Simulation summary

## DyZrPb [P4/nmm]
r²SCAN results
principal plasma energy ratio ħω_p,mid/ħω_p,max: 1
flat-surface solar absorptance: 51 %
T_vis (daylight, 10 nm thick film): 24 %
−ε1/ε2 at 300 nm: 0.00
reflectivity at 300 nm: 34 %
difference in %R between polarizations (λ = 300 nm): 6 points